DFT results

We ran r2SCAN on an extra In atom in amorphous Ti42Si8N50 (relaxed from the largest voids, mean over sites) (remark: not checked against measurements; a learned potential made the glass) and found that its solution energy (against bulk In) is 1.09 eV.

We ran RPBE on r²SCAN geometries on the Co_Ti defect in TiSi in Pnma (chemical potentials bounded by the elemental phases or spontaneous vacancy formation, competing compounds not considered) (remark: not checked against measurements) and found that its solution energy (Ti-rich, Co from bulk Co) is 2.23 eV and its solution energy (Si-rich, Co from bulk Co) is 0.75 eV.

We ran RPBE on rescaled r²SCAN geometries on C trapped at a vacancy of Ta in TaB2 in P6/mmm (C next to 3 B, host B displaced off the lattice sites, including the vacancy's formation, C taken from diamond, removed Ta referred to the pure element) (remark: not checked against measurements; the real crystal is probably full of vacancies, unlike this ideal one) and found that its solution energy (without zero-point energy) is 4.49 eV.

When interstitial Re in MoN in Pnma is calculated with optB86b-vdW on r²SCAN geometries (remark: not checked against measurements; the perfect host can distort, which makes this less sure), the solution energy (against bulk Re) is 7.97 eV.

We ran PBEsol on r²SCAN geometries on the Re_Mo defect in Mo2C in Pbcn (remark: not checked against measurements) and found that its solution energy (against bulk Re and bulk Mo) is 0.55 eV.

We ran r2SCAN on antimony interstitial in amorphous Ti42Si8N50 (optimized from starting points in the largest free-volume pockets, avg. over sites) (remark: not checked against measurements; a learned potential made the glass; the glass settled further at some sites) and found that its solution energy (against bulk Sb) is 0.44 eV.

When the Ga_W defect in W2C in P-31m (chemical potentials bounded by the elemental phases or spontaneous vacancy formation, competing compounds not considered) is calculated with RPBE on r²SCAN geometries (remark: not checked against measurements), the solution energy (W-rich, Ga from bulk Ga) is 1.66 eV and the solution energy (C-rich, Ga from bulk Ga) is 1.61 eV.

We ran r2SCAN on the Sb_N defect in Nb2N in P-31m (most favorable crystallographically distinct site) (remark: not checked against measurements) and found that its solution energy (against bulk Sb and N2) is 8.70 eV.